Computed values

HSE06 hybrid DFT gives Sn on Si's site next to Te on Si's site in diamond cubic Si [Fd-3m] (charge +1, spin 1/2, about C3v symmetry, nucleus: Sn with 3 Si at 2.51 to 2.52 Å and 1 Te at 2.83 Å, part of the defect, 4.35 Å from the atom with the most spin) (remark: probably depends on the cell's size; the isotropic part lacks core polarization) a principal ¹¹⁹Sn hyperfine value (smallest in size) of 16.0 MHz, a principal ¹¹⁹Sn hyperfine value (middle in size) of 16.0 MHz and a principal ¹¹⁹Sn hyperfine value (largest in size) of -79.3 MHz.
HSE06 hybrid DFT gives Au on Sn's site in rutile SnO2 [P42/mnm] (charge -1, spin 1, about D2h symmetry, nucleus: Sn with 6 O at 2.02 to 2.07 Å, 3.72 Å from the atom with the most spin, mean of 4 alike) (remark: the ground state is unsure; the isotropic part lacks core polarization) a principal ¹¹⁹Sn hyperfine value (smallest in size) of -13.5 MHz, a principal ¹¹⁹Sn hyperfine value (middle in size) of -14.5 MHz and a principal ¹¹⁹Sn hyperfine value (largest in size) of -22.2 MHz.